Calculated properties

At the LDA level, CuPt₂Hf [Pmmn] (remark: doubtful: it includes the strain energy of another functional's geometry) shows a formation enthalpy of -0.89 eV per atom. According to r2SCAN+rVV10, Pb at the Nb position (Pb_Nb) in NbLaBa₂O₆ [C2/m] (1 in every 4 substituted) has an energy of substitution of 8.97 eV. At the r2SCAN+SOC level, Nb4Pd5 [I4/mmm] shows a mean density of states in a window of roughly ±0.4 eV centred on EF of 0.785 states/eV per atom. According to LDA, a 2D sheet of InSnS₂Br [P2₁/m] (number of layers: 2) has an ionization potential of 6.35 eV.